Computed values

NbSi (#225) by DFT (LDA) → electronic DOS in a window of about ±0.2 eV centered on the Fermi energy 0.718 states/eV per atom, average band velocity magnitude at E_F 5.215 10⁵ m/s
CoHf2V3 (#166), [11-20] axis strained uniaxially by -1% by DFT-HSE06 → calculated band gap 0.0 eV
Pt5Se6Te4 (P3m1), at 2 GPa by r²SCAN+D3(BJ) → electronic DOS in a window of about ±0.4 eV centered on the Fermi energy 0.298 states/eV per atom
AlMo (#51) by MACE-MPA-0 (machine-learned potential) → formation energy -0.1 eV atom⁻¹
MgPb2Sn2Te5 (#44) by DFT-r2SCAN → formation energy -0.5 eV atom⁻¹
face-centered cubic Pt, +3% strain along the [001] axis, no transverse cell relaxation by HISS → electronic DOS in a window of about ±0.2 eV centered on the Fermi energy 1.319 states/eV per atom, average band velocity magnitude at E_F 5.198 10⁵ m/s, strain-induced change in total energy 10.39 meV per atom, uniaxial stress (tension positive) 8.081 GPa
Co2PdPt (P4/mmm) by LDA (VWN) → electronic DOS in a window of about ±0.4 eV centered on the Fermi energy 1.300 states/eV per atom, spin polarization P close to the Fermi level -64.12 %, largest local spin magnetic moment μ_spin 1.886 Bohr magnetons
MgO8P4 (#2) by DFT-r2SCAN (remark: doubtful: two programs disagree under PBEsol) → CBM effective mass 8.66 m₀
As2Ga3InSb2 (#38) by HISS → calculated band gap 0.6 eV
Rh2Ta (#63), -3.6% biaxial strain parallel to (010) by MS-B86bl → electronic DOS in a window of about ±0.2 eV centered on the Fermi energy 0.669 states/eV per atom, strain-induced change in total energy 52.69 meV per atom, mean in-plane normal stress in the tension-positive convention -15.87 GPa
AuIrSc4 (#123) by DFT-HSE06 (remark: doubtful) → total magnetic moment per atom 0.2 μB per atom
As3B4GaPSb (#1) by DFT-r2SCAN (remark: without LO-TO splitting) → highest-frequency Γ mode without LO–TO splitting 692 cm-1